r²SCAN with HSE06's shift run on amorphous Ga0.26Ge0.25Se0.49 (remark: a learned potential made the glass) finished: refractive index at 1550 nm = 3.165
r²SCAN with HSE06's shift run on amorphous Ge0.41Te0.59 (remark: a learned potential made the glass) finished: refractive index at 1550 nm = 4.578
r²SCAN with HSE06's shift run on amorphous Ge0.14Sb0.24Te0.62 (remark: a learned potential made the glass) finished: refractive index at 1550 nm = 4.725
r²SCAN with HSE06's shift run on amorphous Ge0.1As0.19Te0.21Se0.5 (remark: a learned potential made the glass) finished: refractive index at 1550 nm = 3.038
r²SCAN with HSE06's shift run on amorphous Ge0.26Sb0.13Te0.55S0.06 (remark: a learned potential made the glass) finished: refractive index at 1550 nm = 4.503
r²SCAN with HSE06's shift run on amorphous Ge0.34Sb0.23Te0.22Se0.21 (remark: a learned potential made the glass) finished: refractive index at 1550 nm = 4.619
r²SCAN with HSE06's shift run on amorphous Ge0.13Sb0.54Te0.33 (remark: a learned potential made the glass) finished: refractive index at 1550 nm = 5.654
r²SCAN with HSE06's shift run on amorphous Si0.44Te0.56 (remark: a learned potential made the glass) finished: refractive index at 1550 nm = 3.007
r²SCAN with HSE06's shift run on amorphous As33Se43S24 (remark: a learned potential made the glass) finished: refractive index at 1550 nm = 2.646
r²SCAN with HSE06's shift run on amorphous Ge0.42Sb0.07Te0.3Se0.21 (remark: a learned potential made the glass) finished: refractive index at 1550 nm = 4.385
r²SCAN with HSE06's shift run on amorphous Ge0.45Sb0.18Se0.37 (remark: a learned potential made the glass) finished: refractive index at 1550 nm = 4.286
r²SCAN with HSE06's shift run on amorphous Si0.2Sb0.43Te0.37 (remark: a learned potential made the glass) finished: refractive index at 1550 nm = 4.529